Simulation summary

- ZrHf₂ScN₄ (P2/m, monoclinic), neutral Hf vacancy (VHf) (site 1 of 2), 32-atom cell: HSE N(E) within ~0.4 eV of EF 0.196 states/eV per atom
- MoTaSe₃Te (Pmm2, orthorhombic): rVV10 N(E) within ~0.4 eV of EF 0.653 states/eV per atom, Voigt–Reuss–Hill shear modulus 22.04 GPa, modulus of elasticity (Hill average) 56.45 GPa, Poisson's ratio from the Hill-averaged bulk and shear moduli 0.280
- PtRhScMg (F-43m, cubic), neutral Sc-on-Rh antisite (ScRh), 32-atom cell: GGA-PBEsol N(E) within ~0.4 eV of EF 0.429 states/eV per atom
- Sc5Sb4Se (Immm), neutral Se-on-Sb antisite (site 1 of 2), 30-atom cell: HSE N(E) within ~0.4 eV of EF 0.275 states/eV per atom
- Zr3TaWC5 (Cm), neutral Zr vacancy (site 2 of 3), 30-atom cell: r²SCAN N(E) within ~0.4 eV of EF 0.302 states/eV per atom
- SnIr₆Sc₅ (C2/m, monoclinic): r²SCAN N(E) within ~0.4 eV of EF 0.288 states/eV per atom
- Sc₅GeS₅ (C2/m, monoclinic), S-site N (NS) (site 2 of 3), 1 in 20: HSE N(E) within ~0.4 eV of EF 0.161 states/eV per atom
- InMo₄GeC₂ (P-6m2, hexagonal): MS2 N(E) within ~0.4 eV of EF 0.575 states/eV per atom
- Ti₈C₄O₃ (C2/m, monoclinic): HSE N(E) within ~0.4 eV of EF 0.318 states/eV per atom
- Ta4W5 (I4/mmm), V substituting for W (next to 8 W), 1 in 15: GGA-PBEsol N(E) within ~0.4 eV of EF 0.720 states/eV per atom
- MoNa₂F₆ (P-31m, trigonal): GGA-PBEsol N(E) within ~0.4 eV of EF 0.463 states/eV per atom, spin polarization P close to the Fermi level 100 %, largest atomic spin magnetic moment 1.246 μB
- Sc3FeIn3Ge2 (P31m): r²SCAN N(E) within ~0.4 eV of EF 0.380 states/eV per atom